wurtzite AlN (P63mc), Be on Al's site, charge 0, spin 1/2, about C3v symmetry, nucleus: Al with 4 N at 1.87 to 1.90 Å, 1.89 Å from the atom with the most spin, mean of 3 alike
functional: HSE
²⁷Al C_Q: 4.95 MHz
quadrupole asymmetry parameter: 0.27
site spin magnetisation (Voronoi-cell integration): -0.002 electrons
s-orbital spin population in the atom's PAW sphere: -0.003 electrons
PAW-sphere p spin population of the atom: -0.005 electrons
d contribution to the site's PAW-sphere spin magnetisation: 0.004 electrons

reaction Ti(NH3)CpCl* → Ti(NH2)CpCl* + H* on N/Ti-terminated TiN(100)
functional: harmonic transition-state theory on RPBE//rev-vdW-DF2
log10 of the forward rate constant in s⁻¹ at 200 °C: 8.1
log10 of the forward rate constant in s⁻¹ at 300 °C: 8.9
log10 of the forward rate constant in s⁻¹ at 400 °C: 9.4
log10 of the reverse reaction rate per site in s⁻¹ at unit coverages and 300 °C: 2.5

diffusion of the pair of substitutional Mg and a vacancy on Ni sites along the Σ5 (310)[001] symmetric tilt grain boundary in CsCl-type NiAl
functional: RPBE
remark: not checked against measurements
defect formation energy at the boundary minus that of the same defect in bulk NiAl: -1.94 eV

cubic diamond (carbon), substitutional N (N_C), total magnetic moment 1 μB for q = 0 and 0 μB for q = -1
functional: HSE
(0/-1) defect level above the top of the valence band: 4.59 eV
(0/-1) defect level below the bottom of the conduction band: 0.70 eV

monoclinic zirconium oxide (P21/c), As substitutional on Zr (As_Zr), total magnetic moment 0 μB for q = +1 and 1 μB for q = 0
functional: HSE
remark: one charge is never the lowest (negative U)
(+1/0) defect level above the top of the valence band: 2.85 eV
(+1/0) defect level below the bottom of the conduction band: 2.44 eV

Al2O3 layer on the (001) surface of silicon, Al atom (bonded to 3 O at 1.79 to 1.81 Å and 1 Al at 2.46 Å; 1.6 Å from the defect's centre; 6.9 Å into the amorphous Al2O3 from the other interface) at an O vacancy (charge 0; 6.7 Å into the amorphous Al2O3 from the interface) in a stack
functional: HSE
remark: one small model of the interface; includes a wider rearrangement of the stack
IAO partial charge on Al in the ground state: 0.94 e

reaction 2 MoBr4(g) + 8/3 (CH3)2NNH2(g) → Mo2N(s) + 8/3 CH3NCH2(g) + 5/6 N2(g) + 8 HBr(g)
functional: optB88-vdW//rev-vdW-DF2
remark: this method missed its lab check, putting depositions too far uphill
E_elec(products) − E_elec(reactants): 2.39 eV
Gibbs reaction energy at 200 °C, all gases at 1 bar each: -3.17 eV
Gibbs reaction energy at 300 °C, all gases at 1 bar each: -4.09 eV
Gibbs reaction energy at 400 °C, all gases at 1 bar each: -5.01 eV

bare Al(111) substrate, ordered monolayer of the alcohol C10H5F17O (R-OH → RO* + ½ H2, R = 1H,1H,2H,2H-perfluorodecyl), surface density 2.9 molecules per nm², 1 in each cell
functional: r2SCAN+rVV10 on rev-vdW-DF2 geometries
remark: not checked against measurements
φ (uncoated substrate): 4.13 eV